Computed values

- Si dangling bond (backed by three C) with added S near the interface of nitrided SiO2 on the polar faces of 4H-SiC, d = 0.7 Å into 4H-SiC, interface 1, 4H-SiC (0001) (Si face)/nitrided SiO2: DFT-HSE06 (remark: one site in one model; a lower structure may be missing; its depth differs with its charge; this method missed its lab check) (0/-1) charge transition level above the VBM of 4H-SiC 1.63 eV